DFT results

| Compound | Symmetry | Functional | Calculated density [g/cm^3] | E_hull (compound itself excluded from the hull) [meV per atom] | Cohesive energy [eV per atom] | DOS at E_F [per eV per atom] |
|---|---|---|---|---|---|---|
| ZnSnWSe5 | P1 | r2SCAN+rVV10 | 6.68 | 36 | 3.95 | 0.10 |